Formula, Space group, System, Method, Remark, Result
Mg3Y3Au2Cu, P-62m, -1.2% (11-20) biaxial strain, r²SCAN, -, DOS within ~0.2 eV of EF 0.716 states/eV per atom; elastic strain energy 2.087 meV atom⁻¹; average in-plane stress (σxx + σyy)/2 (tensile > 0) -1.297 GPa
Co3Au3Ag2, Pm, -, GGA-PBEsol, -, volumetric mass density 13.82 g/cc; average nearest-neighbor distance 2.598 Å; a-axis length 4.814 Å; cell length b 4.475 Å; unit cell dimension c 5.493 Å; cell angle beta (conventional cell) 92.90 degrees
Cs2HI, P4/mbm, "biaxially strained by +1% in the (001) plane, cell otherwise fixed", HSE06@PBE, -, calculated bandgap 3.82 eV
SrNi2In2, C2/m, -, PET-OMat-S (machine-learned potential), -, B0 55 GPa
PbZrO3 (lead zirconate), R-3c, +4.5% shear deformation between [1-100] and [0001], WC, -, electron effective mass 0.33 mₑ
TlGeP, P3m1, -, r²SCAN, -, DOS within ~0.2 eV of EF 0.028 states/eV per atom
ordered Hf0.5Zr0.5S1.5Se0.5, Pm, -, vdW-DF2, -, "calculated direct gap Eg,dir 1.110 eV"
RbAlS2, C2/c, -, TASK, -, directional harmonic mean hole mass ⟨1/mh*⟩⁻¹ 1.950 mₑ; 50th-percentile optical transition energy 9.402 eV
Ti2Ni3Cu3, R32, -, HSE, doubtful: it includes the strain energy of another functional's geometry, formation energy per atom -0.22 eV per atom
Mn3Co2Pt3Ni4, P2/m, +1.12% shear deformation between [100] and [010], vdW-DF2, -, total magnetic moment per atom 1.32 Bohr magnetons per atom
SiGe4C3, I-42m, +1.5% (100) biaxial strain, HSE, -, unit cell dimension c 9.722 Å; volumetric mass density 5.171 g/cc; average nearest-neighbor distance 2.058 Å; shortest Ge–neighbor distance in the first coordination shell 2.013 Å; largest Ge–ligand distance in the first coordination shell 2.291 Å; out-of-plane strain normal to (100) -1.017 %
PNO, Cc, -, r²SCAN, -, directional harmonic mean hole mass ⟨1/mh*⟩⁻¹ 1.325 mₑ; GH 58.50 GPa; VRH Young's modulus 131.8 GPa; Poisson's ratio (Hill) 0.126; polycrystalline longitudinal elastic wave velocity vl 7.120 km s⁻¹
Al7P6Sb, Cm, uniaxial [010] strain of -0.75%, DSH, -, calculated bandgap 1.28 eV
Ga4AlAs3Sb2, Imm2, +0.75% biaxial strain in the (100) plane, SevenNet-0+D3(BJ) (machine-learned potential), -, V/N 25.2 Å^3/atom
ScAuSn, P6_3/mmc, -, PET-MAD-S 1.6 (machine-learned potential), -, formation energy per atom -0.61 eV per atom
K3Au2Br5, I4/mmm, -, rSCAN, -, directional harmonic mean hole mass ⟨1/mh*⟩⁻¹ 1.787 mₑ